Simulation summary

- HfTa2Nb2C5 (P-1, no. 2), P-1 order: r2SCAN+SOC computed band gap 0.00 eV
- molybdenum(IV) selenide, two-dimensional crystal: DFT (r2SCAN) computed minimum direct band gap 1.523 eV
- rutile GeO2 (P42/mnm), +2.25% shear strain between [110] and [001]: rigid-ion Morse (force field) E(ε) − E(0) 2.511 meV per atom, τ_shear 3.806 GPa
- LaYTaNbO8 (P2, no. 3): DFT (PBEsol) average electron effective mass 2.12 m0
- LaOH (Fddd, no. 70): DFT (PBE) V/N 17.6 Å^3/atom
- Hg2Zn2S3Se (P3m1, no. 156): DFT (PBE) heat of formation -0.41 eV per atom
- EuIn2Si2 (P4mm, no. 99), -1.2% uniaxial strain along [001]: DFT (PBEsol) (remark: doubtful: the k-mesh, or the interpolation on it, may be too coarse) density of electronic states g(E) within roughly 0.2 eV on either side of the Fermi level 0.495 states/eV per atom, spin polarization around the Fermi energy 56.16 %
- ordered WSe1.5S0.5 (Cm, no. 8), +1.6% biaxial strain in the (001) plane: rev-vdW-DF2 V/N 20.5 Å^3/atom
- ZrPtSi4 (Amm2): PET-MAD-S 1.6 (machine-learned potential) (remark: doubtful: it relaxed to a cell whose proportions differ from the given one's by over 8%) V/N 15.3 Å^3/atom
- LiFeC2O6 (R32, no. 155), -1.5% uniaxial strain along [0001]: PBE+U magnetic moment per atom 0.50 μB/atom
- Mn5FeGe2 (Amm2, no. 38), +3% shear strain between [100] and [010]: DFT (PBEsol) magnetic moment per atom 1.15 μB/atom
- SnGe3SSe2Te (Pmm2, no. 25): PET-OMat-S (machine-learned potential) (remark: without LO-TO splitting) highest phonon wavenumber at q = 0 (without LO–TO splitting) 209 1/cm